Computed values

SiO2(101) (α-cristobalite, 4.9 single silanols/nm²), band of the C-C stretch of CH bonded to two C and Ir (mixed with the scissor of CH2 bonded to two C; bend of CH bonded to two C and Ir; one mode per cell) at the reacting site after the step O-H* + Ir(MeCp)(chd) → O-Ir(chd)* + MeCpH (chd = 1,3-cyclohexadiene), 1.6 nm² supercell by r2SCAN+rVV10 (remark: not checked against measurements; the product may have lower forms) -> IR intensity per cell from the dynamic dipole normal to the surface 0.8 km/mol